DFT results

We ran LAK on r2SCAN geometries on an O atom (bonded to 1 In and 2 Ga; 2.88 Å from the defect) at interstitial H (charge +1; as a hydroxyl; nearest metals Ga at 2.3 Å, Ga at 2.3 Å, Zn at 2.5 Å, In at 2.9 Å and In at 3.0 Å) in low-density a-InGaZnO4 (ρ = 5.53 g/cm³) (remark: such values missed their lab check; a learned potential made the glass; includes a lasting rearrangement of the glass) and found that its ¹⁷O NMR quadrupolar coupling parameter C_Q is 4.73 MHz.
When an O atom (neighbours Ga at 1.87 Å (which has 4 O), In at 2.17 Å (5 O), In at 2.17 Å (5 O); 2.91 Å from the defect) at an O vacancy (charge +2; the missing O was bonded to 1 In, 1 Ga and 2 Zn; nearest metals Zn at 2.3 Å, In at 2.7 Å, Zn at 2.7 Å, Ga at 2.9 Å and Ga at 3.3 Å) in amorphous In-Ga-Zn oxide (In:Ga:Zn = 3:1:2) is calculated with LAK on r2SCAN geometries (remark: such values missed their lab check; a learned potential made the glass), the ¹⁷O NMR quadrupolar coupling parameter C_Q is 3.46 MHz and the asymmetry parameter η of the electric field gradient tensor is 0.37.